DFT results

## AlN (wurtzite), Si content 6.25% of cation sites, compensating cation vacancies 2.08% of cation sites, (0001) film at -1% biaxial strain, one quasi-random Al44Si3N48 cell, lowest unconstrained path found for polarization reversal in 48 formula units
HSE06 on r2SCAN+rVV10 geometries results
remark: not checked against measurements
activation barrier for ferroelectric switching: 70.3 meV per formula unit

## initially bare β-Si3N4(10-10), after adsorbing 3.0 HBr per nm², removal of one surface atom as NH3(g), 1.32 nm² cell
rev-vdW-DF2//r2SCAN+rVV10 results
remark: not checked against measurements; a rebuilt layer, which a real surface needn't reach; an upper bound
energy of removal at the most favourable site found, using surface ligands where any are needed: 8.95 eV

## Ti2AlN in P63/mmc, Pd migration by the vacancy mechanism, on Al's site, paired with a vacancy of Al
optB86b-vdW on r2SCAN geometries results
remark: the same calculation in r2SCAN missed its lab check
diffusion activation energy at constant vacancy concentration: 0.82 eV

## Ru diffusion along the Σ5 (001) twist GB in fcc Rh
GGA-PBEsol results
remark: the same calculation in r2SCAN missed its lab check
E_m(Ru_Rh–V_Rh) along [310]: 1.03 eV
E_m(Ru_Rh–V_Rh) along [-130]: 0.78 eV

## polar orthorhombic (Pca21) ZrO2 with Mg on 6.25% of the cation sites and Nb on 12.5% of the cation sites, stress-free, one quasi-random Zr26Nb4Mg2O64 cell, lowest unconstrained path found for polarization reversal in 32 formula units
r2SCAN+rVV10 results
remark: not checked against measurements
activation barrier for ferroelectric switching: 26.9 meV per formula unit

## wurtzite GaN in P63mc, Sc on Ga's site next to Zn on Ga's site, charge -1, atom: Sc with 4 N at 2.03 to 2.07 Å, part of the defect
r²SCAN results
ground-state q_Bader(Sc): 1.86 e

## interstitial Si near the interface of SiO2 on Si(001) (model 3), 0.2 Å into the amorphous SiO2 from interface 1, bonded to 2 O + 2 Si at charge +2, bonded to 1 O + 2 Si at charge 0
r²SCAN results
remark: one site in one model; shallow levels aren't counted
single stable charge state over the full range of E_F in the Si gap: 0.00 e

## inward diffusive transport of H at the mixed Co–Si termination of CoSi(100), 1.3 H atoms/nm², from its most stable site up to 2.15 Å deep to that 2.15 to 4.3 Å deep
rev-vdW-DF2 results
remark: not checked against measurements; not the effective barrier, as the route passes a lower minimum that would trap the atom
saddle-point energy relative to the initial site, ZPE not included: 0.46 eV

## HCOOH* → HCOO* + H* on Ru(0001) at a MeCp precoverage of 1.9 nm⁻², 1.59 nm² cell
r2SCAN+rVV10//rev-vdW-DF2 results
remark: not checked against measurements
reaction energy relative to isolated adsorbed species, without coadsorbate interactions: -1.57 eV

## the reaction Ru(tmm)(CO)3* → Ru(CH2C(CH)CH2)(CO)3* + H* on Al-terminated RuAl(100) precovered with 1.9 tmm per nm², 1.61 nm² cell, tmm: trimethylenemethane
harmonic transition-state theory on optB88-vdW//rev-vdW-DF2 results
remark: the same calculation in rev-vdW-DF2 missed its lab check on clean surfaces' barriers; may be too fast, as any rise to the separated fragments isn't counted
decadic logarithm of the forward rate coefficient in s⁻¹ at 200 °C: 3.5
decadic logarithm of the forward rate coefficient in s⁻¹ at 300 °C: 5.3
decadic logarithm of the forward rate coefficient in s⁻¹ at 400 °C: 6.7

## SiHCl₃* → SiHCl₂* + Cl* on CoSi₂(111), Si-terminated, 6.3 CH₂CHCH₂ nm⁻² precoverage, 1.12 nm² cell
optB88-vdW//rev-vdW-DF2 results
remark: the same calculation in rev-vdW-DF2 missed its lab check on clean surfaces' barriers; the surface itself rearranges; the layer rearranges into a higher form than its reference, and a lower one may exist; an adsorbed state may be short-lived; the search may have missed a lower arrangement of the layer; the barrier may be too low, as DFT didn't follow the whole path
reverse barrier referenced to the products adsorbed separately: 2.18 eV

## Si(100)-(2×1) passivated with one F per dimer atom (two per dimer), etch step (*O)(*Si)(*SiF)SiF + F(g) → (*O)(*SiF)SiF2 + *Si• (F• breaking the Si-Si back bond; O inserted in one of its back bonds), 1.18 nm² cell
r2SCAN+rVV10 results
remark: its electronic state is in doubt
ΔZPE of reaction (separated reactants → product): 0.06 eV

## Ta at the Σ9 (114)[1-10] symmetric tilt grain boundary in fcc Cu, substituting for Cu, 3.69 solute atoms per nm²
LAK + Landauer transport results
remark: the same calculation in r2SCAN missed its lab check on pure metals' clean boundaries; a lower structure may exist; may not be converged
solute-induced increase in specific grain boundary resistance: 0.383 fΩ m²
area-specific resistance: 0.506 fΩ m²
average electron reflection coefficient: 36.4 %
specific Landauer conductance (per unit area): 0.7190 ×10¹⁵ S/m²

## Ga_Hf near the a-HfO₂/a-InGaZnO₄ interface, 5.9 Å into the amorphous HfO2 from interface 2, at a site bonded to 7 O
HSE results
remark: one site in one model; involves a charge at which the stack's own anions bond to each other; this method missed its lab check; includes rebonding
ΔQ = (Σ m_i ΔR_i²)^½ between charge states +1 and -1: 14.0 amu^½ Å

## 2H-MoTe2 (P63/mmc) with Sb on 2.08% of the Te sites (5.4×10²⁰ cm⁻³), bulk layered crystal, periodic array of neutral dopants, at the undoped r2SCAN+rVV10 lattice, no spin-orbit coupling
LAK on r2SCAN+rVV10 geometries results
remark: not checked against measurements; the mass is rough, as the band is strongly mixed
ratio of doped to pristine band group velocity at the Fermi level, with supercell folding corrected for: 1.07

## polar orthorhombic (Pca21) HfO2 with Y on 6.25% of the cation sites and Ta on 6.25% of the cation sites, clamped to the polar phase's (001) plane at 0% biaxial strain, in its own lowest orientation, one quasi-random Hf28Y2Ta2O64 cell
r2SCAN+rVV10 results
effective coordination of O atoms: 3.4
average bond distance of O to its bonded neighbors: 2.129 Å